{"compound": "N diffusion along the coincidence interface of Ru(0001) with N-terminated WC-type TaN(0001)", "system": "matched at 16:13 surface cells, rotated by 13.9°, TaN strained by 2.2% and 2.2%", "method": "RPBE", "remark": "the same calculation in r2SCAN missed its lab check; an idealized interface; some host atoms leave their sites in the lowest form", "relative energy of interstitial N, referenced to the most stable N state there [eV]": 0.37}